{"compound": "CuSnSb", "space_group": "F-43m", "system": "(110) surface, 11.4 Å film", "method": "WC", "remark": "doubtful: it includes the strain energy of another functional's geometry", "surface energy [J/m2]": 0.55}
{"compound": "SnInI₃", "space_group": "C2/m", "system": "(110) facet, 17.2-Å-thick slab", "method": "PBEsol", "surface energy [J/m2]": 0.16}
{"compound": "Pd₃Sb₂", "space_group": "Ibam", "system": "(010) facet, 5.4-Å-thick slab", "method": "HSE06", "remark": "doubtful: it includes the strain energy of another functional's geometry", "surface energy [J/m2]": 0.62}
{"compound": "ZrCs₂Cl₄Br₂", "space_group": "C2/m", "system": "(100) facet, 12.8-Å-thick slab", "method": "HSE06", "surface energy [J/m2]": 0.08}
{"compound": "InAuPdY", "space_group": "F4̄3m", "system": "(110) facet, 9.6-Å-thick slab", "method": "SevenNet-0 (machine-learned potential)", "surface energy [J/m2]": 0.71}
{"compound": "SnPd₂Ti", "space_group": "I4/mmm", "system": "(100) facet, 6.4-Å-thick slab", "method": "r²SCAN+D3(BJ)-ATM", "surface energy [J/m2]": 1.77}
{"compound": "CrCs₄Te₄", "space_group": "I4̄2m", "system": "(110) facet, 15.9-Å-thick slab", "method": "MACE-MPA-0 (machine-learned potential)", "surface energy [J/m2]": 0.21}
{"compound": "Cu₂MoTi₅", "space_group": "I4/mmm", "system": "(100) facet, 11.1-Å-thick slab", "method": "r2SCAN", "surface energy [J/m2]": 2.05}